Computed values

formula	space group	case	functional	remark	result
ordered In0.6Ga0.4N	Cm	-	HSE	-	calculated largest Eg near the Fermi energy 1.004 eV; calculated ε(lowest unoccupied) − ε(highest occupied) 1.004 eV
Rh5Ni4	I4/mmm	(001) surface, 5.5 Å film	HSE	-	net magnetic moment μ 1.10 μ_B/atom
MgCuP	P63mc	(10-10) surface, 6.8 Å film	r²SCAN+rVV10	-	IP 4.55 eV
fcc Pd	-	(1 1 1) surface plane, t_film = 13.4 Å	r²SCAN+rVV10	-	average DOS within approximately ±0.2 eV of the Fermi level 2.215 states/eV per atom
AlGa3P3Sb	Amm2	aluminum-site tin (SnAl), sublattice concentration 1/4	AM05	doubtful: it includes the strain energy of another functional's geometry	ΔE_sub 1.38 eV
ScGe2	C2/c	neutral germanium vacancy (VGe) (site 2 of 3), periodic cell with 48 atoms	r²SCAN+D3(BJ)-ATM	-	average DOS within approximately ±0.4 eV of the Fermi level 0.412 states/eV per atom
AgLaBaS3	P2_1/m	-	r²SCAN	-	conduction-band effective mass 0.77 m_e
Mo2S2SeTe	-	sulfur-site antimony (SbS) (site 1 of 2) in a sheet, sublattice concentration 1/12	DFT-LDA	doubtful	work function Φ 5.19 eV
In2Ni9La	P4/mbm	(1 0 0) surface plane, t_film = 12.3 Å	HSE	-	average DOS within approximately ±0.2 eV of the Fermi level 0.277 states/eV per atom; spin polarization near the Fermi level 11.27 %; highest spin magnetic moment among all atomic sites 0.930 μ_B
SnGa6AgCa2	P-4m2	neutral calcium vacancy (VCa), 30-atom cell, μi = μi(pure element)	optB88-vdW	doubtful: it includes the strain energy of another functional's geometry	formation energy E_f 2.18 eV
AgPdZr	I4mm	(1 1 0) surface plane, t_film = 9.8 Å	mBEEF	doubtful: it includes the strain energy of another functional's geometry	specific surface energy 1.34 J m-2
In2Ba3O6	I4/mmm	barium-site lutetium (LuBa) (8-fold site), sublattice concentration 1/9	MS2	doubtful: it includes the strain energy of another functional's geometry	ΔE_sub -0.97 eV
W2TaTi	Imm2	(0 1 0) surface plane, t_film = 4.5 Å	DFT-LDA	-	work function Φ 4.74 eV
V2MoS6	C2/m	sheet, 2 layers	r²SCAN+D3(BJ)	-	cleavage energy 0.50 J m-2
Ni2CoCrS4	P-42m	-	GGA-PBEsol	-	net magnetic moment μ 0.26 μ_B/atom
Ga2InN2As	P3m1	-	GGA-PBEsol	-	Debye temperature from elastic wave velocities 336.5 K